First-principles data

Calculations on Na₃LiZr₃Se₈ in #166 with DFT-r2SCAN yield a formation energy of -1.50 eV/atom.
Calculations on YAgMo₂O₈ in #12 with DFT-r2SCAN yield a shear modulus of 36.0 GPa, a Young's modulus of 97.3 GPa, a Poisson ratio of 0.35, a density of 5.66 g/cm³, a hydrostatic bulk modulus of 108 GPa and a universal anisotropy index of 1.5.
Calculations on CeCuInS₃ in #63 with r²SCAN + spin-orbit coupling yield a valence spin splitting of 0.00 meV, a valence spin splitting coefficient α of 0.00 eV Å, a conduction spin splitting of 0.00 meV and a conduction spin splitting coefficient α of 0.00 eV Å.
With DFT-r2SCAN, we obtain for SrCaZnP₂ in #36 an electron density of states mass of 1.3 m_e, an effective density of conduction states at 300 K of 3.9e+19 per cm³, a distance to the next conduction band of 1.03 eV, a hole mass of 0.43 m_e, a hole density of states mass of 0.61 m_e and an effective density of valence states at 300 K of 1.2e+19 per cm³.
Calculations on Mg₃Ga₂Se₆ in #146 with r²SCAN+rVV10 shifted to the HSE06 gap yield a refractive index at long wavelengths of 2.30, an electronic permittivity of 5.30, a refractive index at 589 nm of 2.45, a birefringence at long wavelengths of 0.014, a birefringence at 589 nm of 0.022 and an onset of direct absorption at 1 per μm of 2.66 eV.
Calculations on MoSe4Cl in P-1 with r²SCAN+rVV10 shifted to the HSE06 gap yield a refractive index at 589 nm (at 61° from c) of 3.03, a refractive index at 589 nm (at 10° from a) of 3.62 and a refractive index at 589 nm (at 35° from b) of 3.78.
Calculations on CaMg₁₄CoO₁₆ in #123 with DFT-HSE06 yield a sizes of the largest moments within atomic spheres (Co) of 2.62 μB.
With r²SCAN+U, we obtain for Ag3MnBr2F6 in C2/m a quadrupole coupling size (Br) of 165 MHz and a highest NQR line (Br) of 84.1 MHz.